Calculated properties

crystal  space group  system  functional  result
BN  F-43m  +3% strain along the [110] axis, no transverse cell relaxation  PBEsol  mean nearest-neighbour (NN) spacing 1.563 Å; minimum distance from B to its nearest neighbors 1.563 Å; longest B–X distance (X = first-shell neighbor) 1.593 Å
TiZrVC2  R3m  fixed TiTaVC2 cell  PBEsol  mean nearest-neighbour (NN) spacing 2.080 Å; average of the 3 shortest interatomic distances from the Zr site 2.176 Å
ScAlNAs  P3m1  fixed GaAlNAs cell  PBEsol  mean nearest-neighbour (NN) spacing 2.039 Å; average of the 3 shortest interatomic distances from the Sc site 2.093 Å
Cs2NaYBr6  Fm-3m  fixed Cs2NaYCl6 cell  r2SCAN  mean nearest-neighbour (NN) spacing 2.897 Å; average of the 2 shortest interatomic distances from the Br site 2.684 Å